Computed values

We ran r²SCAN+rVV10 on Ca2SiO4(010) on a rhombohedral Ga2O3(01-12) substrate and found that its work of interfacial separation is 1.50 J/m², its shortest distance across the interface is 1.95 angstrom and its interface dipole barrier is -1.80 eV.

We ran r²SCAN+rVV10 on Pm-3m Cu3Au(111) on Pmc21 AlGaN2(010) [wurtzite (10-10)] (remark: this method failed a lab check: work of separation) and found that its work of interfacial separation is 1.88 J/m².

When ScNi2(111) on a Ba2MgWO6(100) substrate is calculated with r²SCAN+rVV10 (remark: this method failed a lab check: work of separation), the work of interfacial separation is 2.70 J/m².

We ran DFT (r2SCAN) on a Ni2In3 contact on 4H-SiC(0001) and found that its interface energy per unit area is 1.69 J/m².

We ran r²SCAN+rVV10 on CoB(001) on a Nb2B3(010) substrate and found that its work of interfacial separation is 4.70 J/m², its shortest distance across the interface is 2.14 angstrom and its CPD is 0.73 eV.

When a SrxPb1−xSnO3 (x = 0.5)/BiScxY1−xO3 (x = 0.5) heterostructure, pseudomorphic on BiSc0.5Y0.5O3(001) is calculated with a dielectric-dependent hybrid with spin–orbit coupling, the valence band offset ΔEv (positive if lower in BiSc0.5Y0.5O3) is -0.397 eV, the theoretical Eg(Sr0.5Pb0.5SnO3) is 3.124 eV and the theoretical Eg(BiSc0.5Y0.5O3) is 3.568 eV.

When an InxAl1−xSb (x = 0.9375)/InAs1−xSbx (x = 0.875) heterostructure, pseudomorphic on InSb(001) is calculated with HSE06 with spin–orbit coupling (remark: a layer has next to no gap), the conduction band offset ΔEc (positive if lower in In0.9375Al0.0625Sb) is -0.247 eV, the valence band offset ΔEv (positive if lower in InAs0.125Sb0.875) is -0.009 eV, the theoretical Eg(In0.9375Al0.0625Sb) is 0.160 eV and the theoretical Eg(InAs0.125Sb0.875) is -0.097 eV.

When the 2D heterostructure SnSe/SnS is calculated with r²SCAN+rVV10 with HSE06 band edges (remark: this method failed a lab check: barrier for holes), the valence band offset ΔEv (positive if lower in SnSe) is -0.414 eV.

We ran r²SCAN+rVV10 with dielectric-dependent hybrid r²SCAN band edges on Fd-3m Ge(110) on I-42d CuGaSe2(110) (remark: this method missed its lab check) and found that its conduction band offset ΔEc (positive if lower in CuGaSe2) is 0.13 eV.

We ran dielectric-dependent PBE0 on amorphous Si0.8Ge0.2O1.71N0.19 on 4H-SiC (remark: a learned potential made the glass) and found that its theoretical insulator band gap is 7.502 eV.

When NbGa3(101) on a BaSe(100) substrate is calculated with r²SCAN+rVV10 (remark: this method failed a lab check: work of separation), the work of interfacial separation is 0.86 J/m².

When PtAl(111) on a NiSb(0001) substrate is calculated with r²SCAN+rVV10, the shortest distance across the interface is 2.48 angstrom.

We ran r²SCAN+rVV10 on ThP(100) on a Cu2WS4(001) substrate (remark: this method failed a lab check: work of separation) and found that its work of interfacial separation is 0.67 J/m².

When the 2D heterostructure PtTeSe/MoTeS is calculated with HSE06 with r²SCAN's spin-orbit shift, the theoretical Eg(MoTeS) is 1.490 eV and the theoretical Eg(PtTeSe) is 1.131 eV.

When ScNiSi on In2AsP(001) is calculated with DFT (r2SCAN), the interface energy per unit area is 0.02 J/m².

When BeO(10-10) on a Pt(100) substrate is calculated with r²SCAN+rVV10 (remark: this method missed its lab check), the optical dielectric constant of the film along the surface normal is 2.95.

When a Sr5Si3 contact on Si(110), with segregated N is calculated with r²SCAN with HSE06 band edges (remark: this method failed its lab check), the n-type Schottky barrier height is 0.38 eV and the p-type Schottky barrier height is 0.74 eV.

When TmMg(110) on a Zn2SnO4(001) [spinel (100)] substrate is calculated with r²SCAN+rVV10, the shortest distance across the interface is 2.01 angstrom and the interface dipole barrier is -0.11 eV.

We ran r²SCAN with HSE06 band edges on an ErGa2 contact on β-Ga2O3(010) (remark: this method failed its lab check; 4f levels left out) and found that its n-type Schottky barrier height is 0.52 eV and its p-type Schottky barrier height is 3.66 eV.

We ran hybrid DFT (HSE06) on NiSi(001) film on Si(001) substrate, Zr on the Ni site at the interface (1.12×10¹⁴ atoms/cm²) (remark: another sort of site lies lower; the contact is strongly strained; an idealized interface; the same calculation in r2SCAN failed its lab check) and found that its segregation energy from bulk NiSi is -2.63 eV.

We ran r²SCAN with HSE06 band edges on largely disordered Zr3V on a-HfO2, with 4.5 O/nm² at the interface (remark: a learned potential made the glass; doubtful) and found that its p-type Schottky barrier height is 4.50 eV.

We ran DFT (r2SCAN) on a PtGa2 contact on GaN(000-1) and found that its interface energy per unit area is 1.48 J/m².

We ran r²SCAN+rVV10 with HSE06 band edges on Ba3Nb2O8(01-12) contacted by CuMnAs(100) (remark: this method failed a lab check: a barrier's change between two metals on one substrate) and found that its n-type Schottky barrier height is 1.76 eV and its p-type Schottky barrier height is 4.43 eV.

We ran HSE06 with spin–orbit coupling on an Al0.625Ga0.375P0.3125Sb0.6875/In0.875Al0.125As0.1875P0.8125 heterostructure, pseudomorphic on InP(001) and found that its conduction band offset ΔEc (positive if lower in Al0.625Ga0.375P0.3125Sb0.6875) is -0.570 eV, its valence band offset ΔEv (positive if lower in In0.875Al0.125As0.1875P0.8125) is 0.645 eV, its theoretical Eg(Al0.625Ga0.375P0.3125Sb0.6875) is 1.333 eV and its theoretical Eg(In0.875Al0.125As0.1875P0.8125) is 1.407 eV.